Simulation summary

r2SCAN+rVV10 run on Fm-3m PaN(100) on P21/c ZnAs2(100) finished: d_min (film–substrate) = 2.07 Å, interface dipole = -1.12 eV
r2SCAN with HSE06 band edges run on YIn in contact with ZnO (0001) (remark: this method failed its lab check) finished: n-type barrier height = 0.57 eV, p-type barrier height = 1.93 eV
r2SCAN+rVV10 with HSE06 band edges run on film of P63/mmc Ru (10-10) on Pca21 ZrO2 (100) (remark: this method failed a lab check: a barrier's change between two metals on one substrate) finished: n-type barrier height = 1.68 eV, p-type barrier height = 3.82 eV
r²SCAN run on LaZn4 on 6H-SiC(000-1) finished: areal energy density of the interface = 1.63 J m⁻²
r²SCAN run on Al0.6Ta0.4O1.9/4H-SiC (remark: a learned potential made the glass) finished: volumetric mass density of the gate dielectric = 4.990 g/cm³, electronic contribution to the insulator's dielectric constant = 3.123
r2SCAN+rVV10 run on Fm-3m K2Se(111) on P-3m1 La2O3(0001) finished: W_sep = 0.26 J m⁻², d_min (film–substrate) = 2.69 Å, interface dipole = -1.08 eV
HSE06 with spin–orbit coupling run on Zn0.875Mg0.125S0.4375Se0.5625/Ge on GaAs(110) (remark: this method failed a lab check: barrier for electrons) finished: ΔE_c (Ge relative to Zn0.875Mg0.125S0.4375Se0.5625) = -0.075 eV
HSE06 with spin–orbit coupling run on Ge/AlAs1−xPx (x = 0.0625) interface, coherently strained to (110)-oriented GaAs finished: ΔE_v (Ge relative to AlAs0.9375P0.0625) = 1.294 eV, calculated band gap of Ge = 0.711 eV, calculated band gap of AlAs0.9375P0.0625 = 1.986 eV
r2SCAN+rVV10 run on Pm-3m TbMg (110)/R-3m Bi4Te3 (01-15) junction (remark: this method failed a lab check: work of separation) finished: W_sep = 1.94 J m⁻²
r2SCAN+rVV10 run on I4/mmm In(110) on F-43m BN(110) finished: d_min (film–substrate) = 2.40 Å, interface dipole = -0.61 eV
r2SCAN with HSE06 band edges run on TaNi2 on 6H-SiC(000-1) (remark: this method failed its lab check) finished: n-type barrier height = 1.13 eV, p-type barrier height = 1.78 eV
r2SCAN+rVV10 run on P-4m2 HgCdTe2(100) [zincblende (110)] on Pm-3m RbAu(110) finished: W_sep = 0.54 J m⁻², d_min (film–substrate) = 2.70 Å, interface dipole = 1.97 eV
r2SCAN+rVV10 with HSE06 band edges run on I41/amd HfSiO4 (101)/Pnma YF3 (010) heterojunction finished: ΔE_v (HfSiO4 relative to YF3) = 3.24 eV, ΔE_c (HfSiO4 relative to YF3) = 0.22 eV
r2SCAN+rVV10 run on CuAu (101) bonded to La2O3 (0001) (A-type sesquioxide type) finished: film–substrate separation = 2.34 Å
r2SCAN+rVV10 run on P6/mmm SrAg5(10-10) on P-31m BaSb2O6(11-20) (remark: this method failed a lab check: work of separation) finished: W_sep = 2.13 J m⁻²
r2SCAN with HSE06 band edges run on TaNi2 in contact with InAs (100) (remark: this method failed its lab check) finished: n-type barrier height = -0.28 eV, p-type barrier height = 0.53 eV